GGA-PBEsol run on orthorhombic Mn1 P2 V1 (space group No. 31), -3% uniaxial strain along [100] finished: average volume per atom = 11.8 A^3/atom
DFT-LDA run on monoclinic Hg1 Se6 Zn5 (space group No. 6), +2% biaxial strain in the (001) plane finished: electron band mass = 0.05 m_e
GGA-PBEsol run on In8 S1 Se5 Te2, nanosheet, -3% uniaxial strain in its plane, at right angles to a shortest lattice vector finished: resulting in-plane strain in the transverse direction = 0.948 %
GGA-PBE run on rhombohedral Hf1 Ni1 O3 (space group No. 148), no spin finished: average volume per atom = 11.3 A^3/atom
GGA-PBEsol run on hexagonal As2 Mo1 Nb1 (space group No. 187) finished: unit-cell parameter a = 3.167 Å, c = 7.521 Å, volumetric mass density = 8.612 g/cc, average distance from each atom to its closest neighbor = 2.594 Å, shortest As–X distance (X in the first shell) = 2.565 Å, d_max from As to its first coordination shell = 2.681 Å
revPBE run on cubic La1 Ni2 Pb1 S6 (space group No. 225) (remark: doubtful: it includes the strain energy of another functional's geometry) finished: formation energy = -0.42 eV atom⁻¹
PET-OMat-S (machine-learned potential) run on trigonal titanium carbide (space group No. 156) (remark: without LO-TO splitting) finished: highest optical phonon frequency at Γ = 1020 cm-1
GGA-PBEsol run on trigonal ordered Ga0.5Al0.5As (space group No. 156), +1% biaxial strain in the (0001) plane finished: strain component in the direction normal to (0001) = -0.447 %
r2SCAN+D3(BJ) run on orthorhombic S8 Ta1 W3 (space group No. 25), at 4 GPa finished: d_max from S to its first coordination shell = 2.434 Å, relative volume change = -6.020 %
SevenNet-0 (machine-learned potential) run on beta-tin telluride, -1.5% biaxial strain in the (001) plane finished: frequency of the lowest Γ-point optical mode (negative values denote imaginary frequencies) = 14.11 cm-1
GLLB-SC run on rhombohedral lead metaniobate (space group No. 146) finished: electron band mass = 4.50 m_e
GGA-PBEsol run on cubic Cr1 F6 Rb2 (space group No. 225), +3% biaxial strain in the (001) plane, other dimensions held finished: calculated band gap Eg = 0.00 eV
HSE06@PBE run on rhombohedral ordered Cd0.5Zn0.5S (space group No. 160) finished: calculated band gap Eg = 2.38 eV
GGA-PBEsol run on In3BN4 (space group P3m1) finished: frequency of the lowest Γ-point optical mode (negative values denote imaginary frequencies) = -281.8 cm-1
PET-MAD-S 1.6 (machine-learned potential) run on monoclinic Mo1 Si5 Ti1 W2 (space group No. 8) (remark: without LO-TO splitting) finished: highest optical phonon frequency at Γ = 415 cm-1
GGA-PBE run on tetragonal Al1 O6 Pb2 Ta1 (space group No. 123), -1% biaxial strain in the (001) plane finished: unit-cell parameter a = 3.947 Å, c = 7.976 Å, volumetric mass density = 9.601 g/cc, average distance from each atom to its closest neighbor = 2.103 Å, shortest Pb–X distance (X in the first shell) = 2.619 Å, d_max from Pb to its first coordination shell = 3.005 Å